[DFT (r2SCAN)] RuZr5HfS (space group P1): density = 7.606 g/cm³, average distance from each atom to its closest neighbor = 2.501 Å, a = 5.241 Å, unit-cell parameter b = 5.922 Å, unit-cell edge length c = 5.924 Å, ⟨d_NN⟩ for Zr = 2.516 Å
[DFT (r2SCAN)] Mg4CaSrO6 (space group C2/m): density = 3.765 g/cm³, average distance from each atom to its closest neighbor = 2.101 Å, a = 5.260 Å, unit-cell parameter b = 10.49 Å, unit-cell edge length c = 5.260 Å, angle between the a and c axes of the conventional cell = 102.9 degrees